{"compound": "YSeF", "space_group": "P4/nmm, no. 129", "method": "AM05", "remark": "doubtful", "orientationally averaged effective hole mass (harmonic average) [m₀]": 0.523}
{"compound": "Au2InAlS2Se2", "space_group": "P1, no. 1", "method": "r²SCAN", "remark": "doubtful", "orientationally averaged effective hole mass (harmonic average) [m₀]": 0.808}
{"compound": "RbCdAlBr6", "space_group": "P312", "method": "LDA", "remark": "doubtful", "orientationally averaged effective hole mass (harmonic average) [m₀]": 1.879}
{"compound": "BeHg4S5", "space_group": "I-4, no. 82", "method": "MS1", "orientationally averaged effective hole mass (harmonic average) [m₀]": 0.214}
{"compound": "Ga5P2As2Sb", "space_group": "Imm2, no. 44", "method": "r²SCAN", "orientationally averaged effective hole mass (harmonic average) [m₀]": 0.151, "GH [GPa]": 47.14, "Young's modulus E in the Hill approximation [GPa]": 116.6, "ν_VRH": 0.237, "empirical Vickers hardness estimate [GPa]": 7.118}
{"compound": "B4P2AsSb", "space_group": "P3m1, no. 156", "method": "r²SCAN", "remark": "doubtful: the gap is so narrow that the bands may be inverted", "orientationally averaged effective hole mass (harmonic average) [m₀]": 0.305}
{"compound": "SrCd3In6O12Te", "space_group": "R3m, no. 160", "method": "PBEsol", "remark": "doubtful", "orientationally averaged effective hole mass (harmonic average) [m₀]": 5.218}
{"compound": "AuCd2InS4", "space_group": "I-42m, no. 121", "method": "r²SCAN", "orientationally averaged effective hole mass (harmonic average) [m₀]": 0.256}
{"compound": "BaIn2S2Se2", "space_group": "Cccm, no. 66", "method": "PBEsol", "orientationally averaged effective hole mass (harmonic average) [m₀]": 0.631, "GH [GPa]": 16.63, "Young's modulus E in the Hill approximation [GPa]": 42.24, "ν_VRH": 0.270, "polycrystalline P-wave velocity [km/s]": 3.311}
{"compound": "CdIn2PbCl6", "space_group": "R3, no. 146", "method": "LDA", "orientationally averaged effective hole mass (harmonic average) [m₀]": 4.852}
{"compound": "LuAlWO6", "space_group": "P312, no. 149", "method": "r²SCAN", "orientationally averaged effective hole mass (harmonic average) [m₀]": 1.711}
{"compound": "SrTa2S4O2", "space_group": "C2, no. 5", "method": "PBEsol", "orientationally averaged effective hole mass (harmonic average) [m₀]": 0.918, "highest phonon frequency at q = 0 for the cell used in the calculation [1/cm]": 626.6}
{"compound": "K2NaSc3Se6", "space_group": "Cm, no. 8", "method": "r2SCAN+D3(BJ)", "remark": "doubtful", "orientationally averaged effective hole mass (harmonic average) [m₀]": 0.467}
{"compound": "MgSc2HfO6", "space_group": "R-3, no. 148", "method": "r²SCAN", "orientationally averaged effective hole mass (harmonic average) [m₀]": 2.844}
{"compound": "MgGaAlSe2Te2", "space_group": "P1, no. 1", "method": "LDA", "orientationally averaged effective hole mass (harmonic average) [m₀]": 0.851}
{"compound": "CsKRb2Br4F4", "space_group": "Amm2, no. 38", "method": "LDA", "orientationally averaged effective hole mass (harmonic average) [m₀]": 1.949, "CsRbBr2F2–KRbBr2F2 mixing energy (I4mm endmembers as reference) [meV/atom]": 7.692}
{"compound": "BeHg3TeS3", "space_group": "R3m, no. 160", "method": "SOGGA", "remark": "doubtful", "orientationally averaged effective hole mass (harmonic average) [m₀]": 0.840}
{"compound": "BaSrY4O8", "space_group": "F-43m, no. 216", "method": "LAK", "orientationally averaged effective hole mass (harmonic average) [m₀]": 1.667}
{"compound": "LuRhH6", "space_group": "R-3m, no. 166", "method": "TASK", "orientationally averaged effective hole mass (harmonic average) [m₀]": 0.257}
{"compound": "Sr2BiInS5", "space_group": "Cmc21, no. 36", "method": "SG4", "orientationally averaged effective hole mass (harmonic average) [m₀]": 0.659}
{"compound": "GaNbO4", "space_group": "I-4, no. 82", "method": "TASK", "remark": "doubtful", "orientationally averaged effective hole mass (harmonic average) [m₀]": 4.305}
{"compound": "Li2YSbTe2Se2", "space_group": "P2/m", "method": "LDA", "orientationally averaged effective hole mass (harmonic average) [m₀]": 0.220}
{"compound": "Be3Zn3S2Se4", "space_group": "Cm, no. 8", "method": "r²SCAN", "orientationally averaged effective hole mass (harmonic average) [m₀]": 0.501}
{"compound": "Sr4HfGe3O12", "space_group": "P-1, no. 2", "method": "WC", "remark": "doubtful", "orientationally averaged effective hole mass (harmonic average) [m₀]": 1.256}